Task: estimate the r2SCAN meta-GGA result for Sc$_{4}$TaRu$_{5}$ (P4/mmm).
Answer: interband imaginary permittivity ε″ at 3 eV 16 and interband imaginary permittivity ε″ at 5 eV 14

Q: What does r2SCAN meta-GGA give for IrPt$_{2}$ (I4/mmm)?
A: The interband imaginary permittivity ε″ at 0.5 eV is 150, the interband imaginary permittivity ε″ at 0.75 eV is 92, the interband imaginary permittivity ε″ at 1 eV is 60, the interband imaginary permittivity ε″ at 1.25 eV is 46, the interband imaginary permittivity ε″ at 1.5 eV is 35 and the interband imaginary permittivity ε″ at 2 eV is 25.